In₅GaP₆ in P-4m2, #115, neutral Ga_In (site 1 of 3), 24-atom supercell | DFT (LDA) | calculated widest gap near the Fermi level: 0.644 eV | calculated gap between filled and empty levels: 0.644 eV
Si5GeN8 in Cc, C substituting for N (site 5 of 8), 1 in 16 | PBE0@PBE | calculated widest gap near the Fermi level: 2.871 eV | calculated gap between filled and empty levels: 2.848 eV | net spin moment of the cell: 1 μB | largest spin moment on one atom: 0.238 μB
Rb₄GaVF₁₂ in P-3m1, #164, neutral Oᵢ, 36-atom supercell | DFT (LDA) | calculated widest gap near the Fermi level: 0.997 eV | calculated gap between filled and empty levels: 0.997 eV
scheelite-type HfGeO₄, Al_Ge, 1 out of 4 | DFT-PBE | calculated widest gap near the Fermi level: 4.080 eV | calculated gap between filled and empty levels: 0.000 eV
MgTlH₃ in Pm-3m, #221 | WC | calculated widest gap near the Fermi level: 0.747 eV | calculated gap between filled and empty levels: 0.747 eV
Mg3ZnO4 in Cmmm, Al substituting for Mg (site 1 of 2), 1 in 18 | DFT-PBE | calculated widest gap near the Fermi level: 3.185 eV | calculated gap between filled and empty levels: 0.000 eV
InGa₂Al₃N₆ in P3m1, #156 | B3LYP | calculated widest gap near the Fermi level: 2.644 eV | calculated gap between filled and empty levels: 2.644 eV
HfZr3O8 in P-4m2 | revPBE | calculated widest gap near the Fermi level: 4.109 eV | calculated gap between filled and empty levels: 4.109 eV